First-principles data

[r2SCAN with a full core hole] amorphous In-Ga oxide (In:Ga = 1:1), O atom (neighbours Ga at 1.84 Å (which has 4 O), In at 2.09 Å (5 O), Ga at 2.19 Å (5 O)), defect-free, quenched sample 8, 1 eV broadening, energy scale calibrated to ZnO's measured peak (remark: such values missed their lab check; a learned potential made the glass): onset of the O K-edge absorption (where the cross-section reaches 0.25 Mb) = 531.43 eV, centroid of the O K-edge absorption (over 528 to 548 eV) = 538.75 eV, peak energy of the O K-edge absorption (1st of 5 peaks) = 533.8 eV, peak energy of the O K-edge absorption (2nd of 5 peaks) = 535.8 eV, peak energy of the O K-edge absorption (3rd of 5 peaks) = 538.0 eV, peak energy of the O K-edge absorption (4th of 5 peaks) = 540.4 eV